Simulation summary

With vdW-DF3-opt1, we obtain for V2WSi3Ge3 [C2] (remark: doubtful: it includes the strain energy of another functional's geometry) a ΔH_mix relative to V2WSi6 (C222) and V2WGe6 (C222) of 31.08 meV per atom.